According to r2SCAN+rVV10, K2PdBr2Cl4 (space group I4/mmm) has an electron band mass of 0.55 m₀. At the r²SCAN level, Ni3PdCu (space group C2/m) shows a resistivity × MFP, worst axis of 11.6 ×10⁻¹⁶ Ω m² and a spin polarization of the current of 66 %. According to r²SCAN, PtAu2Sn8 (space group C2/m) has a bare conduction-electron plasma energy E_p of 5.45 eV, a minimum unscreened ħω_p over polarizations of 4.86 eV, a lowest plasmon frequency of 12.66 eV, a LSPR quality factor −ε′/ε″ (λ = 633 nm) of 0.91, a total solar absorptance of an opaque surface of 23 % and a daylight transmittance of a 10 nm film of 14 %. According to r²SCAN, Cr2TeSe2 (space group Immm) has a reflectivity for light of wavelength 450 nm of 42 %, a reflectivity for light of wavelength 550 nm of 36 %, a reflectivity for light of wavelength 633 nm of 36 % and a reflectivity for light of wavelength 650 nm of 38 %. According to r2SCAN+rVV10, C4H24B2MgN4 (space group P21212) has a bulk modulus K of 16 GPa. According to r²SCAN, NaMgIrO4 (space group Imma) has an average net Bader charge per Na atom of 0.88 e, an average net Bader charge per Mg atom of 1.76 e, an average net Bader charge per Ir atom of 2.00 e and an average net Bader charge per O atom of -1.16 e. According to r²SCAN, Ag4Zn3Al2 (space group P-1) has an average atomic basin volume of silver from Bader analysis of 18.6 Å^3, an average atomic basin volume of zinc from Bader analysis of 14.3 Å^3 and an average atomic basin volume of aluminum from Bader analysis of 11.9 Å^3. According to r²SCAN, La2Au7Al3 (space group P2/m) has an elastic constant C11 of 150 GPa, an elastic constant C12 of 92.9 GPa, an elastic constant C13 of 79.9 GPa, an elastic constant C22 of 182 GPa, an elastic constant C23 of 86.7 GPa and an elastic constant C33 of 174 GPa. According to r²SCAN, La3Ag2Ga9 (space group Immm) has an average net Bader charge per La atom of 1.41 e, an average net Bader charge per Ag atom of -0.47 e and an average net Bader charge per Ga atom of -0.37 e. At the r2SCAN+U shifted to the HSE06 gap level, Na3GdMn3O3(AsO4)3 (space group P63/m) shows a refractive index for 589 nm light polarised normal to the c axis of 1.85 and a n (E ∥ c, λ = 589 nm) of 1.96. At the r²SCAN level, YPd4Sn3 (space group Pm) shows a bare conduction-electron plasma energy E_p of 4.29 eV, a minimum unscreened ħω_p over polarizations of 3.67 eV, a lowest plasmon frequency of 12.76 eV, a LSPR quality factor −ε′/ε″ (λ = 633 nm) of 0.49, a total solar absorptance of an opaque surface of 36 % and a daylight transmittance of a 10 nm film of 31 %. At the r2SCAN+rVV10 level, AcSeCl (space group Pnma) shows an E_f of -2.69 eV atom⁻¹. At the r²SCAN level, FrPaF6 (space group R-3) shows an E_f of -3.85 eV atom⁻¹. At the r2SCAN+rVV10 level, SiNCl (space group Pca21) shows a V_zz(Si) of 1.61 ×10²¹ V/m², an electric field gradient asymmetry η at the silicon nucleus of 0.59, a V_zz(N) of -4.88 ×10²¹ V/m², an electric field gradient asymmetry η at the nitrogen nucleus of 0.06, a modulus of the nitrogen nuclear quadrupole coupling e²Qq/h of 2.41 MHz and a highest-frequency N NQR line of 1.84 MHz. At the r²SCAN level, Co2Ni4Zn (space group C2/m) shows an elastic constant C11 of 332 GPa, an elastic constant C12 of 176 GPa, an elastic constant C13 of 109 GPa, an elastic constant C22 of 267 GPa, an elastic constant C23 of 159 GPa and an elastic constant C33 of 326 GPa. At the r²SCAN level, Hf3PdAl3Si2 (space group P-62m) shows a spectral position of the reflectivity minimum of 420 nm and a reflectance at the dip of 48 %. At the r²SCAN level, CdPa2O6 (space group Immm) shows an electron effective mass along [001] of 1.9 m₀, an electron effective mass along b of 3.1 m₀ and an electron effective mass along the a axis of 5.1 m₀. According to r²SCAN, BaSrGaSi (space group Amm2) has a resistivity × MFP, worst axis of 237 ×10⁻¹⁶ Ω m². At the r²SCAN level, Zr3IrZn2 (space group P-3m1) shows a Re(ε) at 633 nm of -2.3 and an imaginary permittivity ε″ at 633 nm of 22. According to r²SCAN, M-fergusonite DyTaO4 has a V_zz(Ta) of -25.9 ×10²¹ V/m², an electric field gradient asymmetry η at the tantalum nucleus of 0.22, a modulus of the tantalum nuclear quadrupole coupling e²Qq/h of 1987 MHz and a highest-frequency Ta NQR line of 424 MHz. According to r²SCAN, NaLi3TiS4 (space group P-43m) has a d_NN(Ti–S) of 2.25 Å, a d_NN(Li–S) of 2.47 Å and a d_NN(Na–S) of 2.86 Å. At the r²SCAN level, V7S8 (space group C2) shows a maximum local spin magnetic moment μ_spin within a sphere of 2.09 Bohr magnetons. At the r²SCAN level, BaRhP (space group Cmce) shows a volume of 24.6 A^3/atom. At the r2SCAN shifted to the HSE06 gap level, YAg2IO6 (space group R-3) shows a refractive index for 589 nm light polarised normal to the c axis of 2.07 and a n (E ∥ c, λ = 589 nm) of 2.03.